Calculated properties

Crystal; Symmetry; Theory; Volume per atom [Å^3/atom]
SnSr2O4; P2_1/c; PBEsol; 16.3